{"formula": "rhombohedral Zr₂B", "sg": "R3̄m", "xc": "r2SCAN meta-GGA", "E_form [eV per atom]": -0.50}
{"formula": "AuSn(0001) on a SrTiO₃(110) substrate", "xc": "r2SCAN+rVV10", "minimum atom–atom distance between film and substrate [angstrom]": 2.09, "interfacial dipole [eV]": 0.280}
{"formula": "cubic Ca₃AsCl₃", "sg": "Pm3̄m", "xc": "an estimate of the branch point (r2SCAN)", "E_CNL − EV [eV]": 0.46}
{"formula": "BaHfN₂(001)/monoclinic Ga₂O₃(100)", "xc": "r2SCAN+rVV10 with HSE06 band edges", "VBO (BaHfN₂ − Ga₂O₃) [eV]": 2.71, "CBO (BaHfN₂ − Ga₂O₃) [eV]": 0.681}